DFT results

| Compound | Symmetry | Theory | Remark | Theoretical electronic band gap [eV] |
|---|---|---|---|---|
| monoclinic LaAtBr$_{2}$ | P2$_{1}$/m | r2SCAN+rVV10 | - | 2.7 |
| tetragonal ZrNb | P4/nmm | DFT (r2SCAN) | - | 0.0 |
| monoclinic Na$_{2}$ZrSeS$_{2}$ | C2/m | DFT (r2SCAN) | - | 2.0 |
| monoclinic DySc$_{2}$In$_{3}$Te$_{6}$ | C2/m | hybrid DFT (HSE06) | 4f levels left out | 0.0 |
| monoclinic SrGaGe$_{3}$ | P2$_{1}$/m | DFT (r2SCAN) | - | 0.0 |
| orthorhombic Ba$_{3}$Al$_{2}$Sn$_{3}$ | Cmcm | hybrid DFT (HSE06) | - | 0.0 |
| trigonal CsBaBiI$_{6}$ | P312 | r2SCAN+rVV10 | - | 3.2 |
| hexagonal Mo$_{9}$Se$_{11}$ | P6$_{3}$/m | hybrid DFT (HSE06) | - | 0.0 |
| trigonal CsRbSn$_{2}$Bi$_{2}$ | P3m1 | hybrid DFT (HSE06) | - | 0.2 |
| K2Ir3O9 | I23 | DFT (r2SCAN) | - | 0.0 |
| cubic Ti$_{3}$CuC | Pm$\bar{3}$m | DFT (r2SCAN) | - | 0.0 |
| Li4Sc3US8 | R-3m | hybrid DFT (HSE06) | - | 0.1 |
| rhombohedral K$_{2}$ThW$_{3}$O$_{12}$ | R$\bar{3}$m | hybrid DFT (HSE06) | - | 3.7 |
| monoclinic Ca$_{2}$ZnMoO$_{6}$ | P2$_{1}$/c | hybrid DFT (HSE06) | - | 3.8 |
| monoclinic C$_{14}$H$_{18}$O$_{4}$ | P2$_{1}$ | hybrid DFT (HSE06) | - | 4.4 |
| orthorhombic CsPdCl$_{3}$ | Ibam | hybrid DFT (HSE06) | - | 3.1 |